DFT results

Task: estimate the PBEsol+DMFT result for Ni substituting for Zn (site 4 of 7) in MgZn7O8 [R3m] (1 in 21).
Answer: maximum long-time d-shell magnetic moment in the paramagnetic phase 1.911 μB and maximum instantaneous local moment of a d shell 1.936 μB

Q: What does SevenNet-0 (machine-learned potential) give for As2LaZn2 [No. 164]?
A: The bulk modulus K is 67 GPa.

Q: What does HSE give for the (010) facet of Pd3Sb2 [No. 72] (21.7 Å film)?
A: The electronic density of states near the Fermi level (within about 0.2 eV) is 0.306 states/eV per atom.

Q: What does PET-OMAD-S (machine-learned potential) give for a neutral vacancy on the titanium sublattice in Cu2Si4TiZr [No. 99] (32-atom cell, from the pure elements)?
A: The defect formation enthalpy ΔH_f is 3.38 eV.

Task: estimate the GGA-PBEsol result for a germanium-for-arsenic substitution in As2Rb2Sn [No. 72] (1 in 12).
Answer: substitution energy E_sub 1.20 eV

Q: What does PET-OMat-S (machine-learned potential) give for neutral antisite cesium on the potassium sublattice (next to 3 Bi, 3 Cs and 3 Rb) in Bi2CsK2Rb3 [No. 156] (32-atom cell, from the pure elements)?
A: The defect formation enthalpy ΔH_f is 0.17 eV.

Task: estimate the r2SCAN+SOC result for the (110) surface of Ti3InAl2 [P4/mmm] (6.1 Å film).
Answer: work function φ 4.16 eV

Q: What does r2SCAN+SOC give for LuSi [No. 11]?
A: The volume per atom is 19.8 Å³ per atom.

Q: What does GGA-PBEsol give for the (11-20) surface of RbAlSbH [R3m] (17.5 Å film)?
A: The calculated min. direct gap is 1.308 eV.

Q: What does optB86b-vdW give for C3Si2Ti [No. 44] (remark: doubtful: it includes the strain energy of another functional's geometry)?
A: The formation energy per atom is -0.14 eV per atom.

Task: estimate the r²SCAN result for AuGaTiZn [No. 47].
Answer: electronic density of states near the Fermi level (within about 0.4 eV) 0.549 states/eV per atom

Task: estimate the HSE result for a neutral Pd vacancy (site 2 of 3) in Ba2Pd4InSn3 [P-4m2] (30-atom cell).
Answer: electronic density of states near the Fermi level (within about 0.4 eV) 0.498 states/eV per atom

Task: estimate the GGA-PBEsol result for a palladium-for-platinum substitution (6-fold site) in Pt5Pu [No. 216] (1 in 20) (remark: not the ground state).
Answer: lattice constant a 7.412 Å, ⟨d_NN⟩ (dopant site, 6-fold coordination) 2.620 Å and relative variation of the volume per atom -0.161 %

Q: What does HSE give for the (001) facet of scheelite EuO4V (8.5 Å film)?
A: The calculated band-gap energy is 2.75 eV.

Q: What does PET-OMat-S+D3(BJ) (machine-learned potential) give for BaBi2SrZn [No. 36]?
A: The formation energy per atom is -0.70 eV per atom.

Task: estimate the r²SCAN result for a neutral vacancy on the sulfur sublattice in La2OS2 [No. 72] (30-atom cell, from the pure elements).
Answer: defect formation enthalpy ΔH_f 4.27 eV

Q: What does r²SCAN give for a neutral vacancy on the scandium sublattice in ordered Sc0.8Al0.2N [No. 87] (30-atom cell) (remark: doubtful: the moment doesn't fit the electron count, so bands are partly filled on this k-mesh)?
A: The total spin magnetic moment of the cell is 1.233 μB and the maximum atom-resolved spin moment is 0.325 μB.

Task: estimate the vdW-DF2 result for a neutral vacancy on the tellurium sublattice (next to 3 Cr and 1 In) in Cr3InTe8V [No. 160] (26-atom cell).
Answer: electronic density of states near the Fermi level (within about 0.4 eV) 0.451 states/eV per atom, near-E_F spin polarization 75.74 %, total spin magnetic moment of the cell 19.99 μB and maximum atom-resolved spin moment 3.058 μB

Q: What does r²SCAN give for the (010) facet of Al4AsInP4 [No. 44] (7.9 Å film)?
A: The IP is 5.33 eV.

Q: What does GGA-PBEsol give for Sr4CaZn [P4/mmm]?
A: The calculated band-gap energy is 0.00 eV.

Q: What does HSE give for a silicon-for-antimony substitution in InSb [No. 156] (1 in 18)?
A: The calculated largest energy gap near the Fermi level is 0.345 eV and the calculated energy separation between the highest filled and lowest empty states is 0.000 eV.
Experimentally, undoped InSb (ZnS type, F-43m) has a band gap of 0.17 eV (298 K).

Q: What does SOGGA11 give for a gallium-for-aluminum substitution (13-fold site) in β-Al9Mn3Si (1 in 18) (remark: doubtful: the moment doesn't fit the electron count, so bands are partly filled on this k-mesh)?
A: The total spin magnetic moment of the cell is 5.033 μB and the maximum atom-resolved spin moment is 1.005 μB.

Q: What does GGA-PBEsol give for a neutral vacancy on the fluorine sublattice (site 2 of 2) in AgF6V [No. 132] (32-atom cell) (remark: doubtful)?
A: The total spin magnetic moment of the cell is 0.370 μB and the maximum atom-resolved spin moment is 0.479 μB.

Task: estimate the HSE result for AlTa5W4 [No. 123] (remark: doubtful: it includes the strain energy of another functional's geometry).
Answer: formation energy per atom -0.14 eV per atom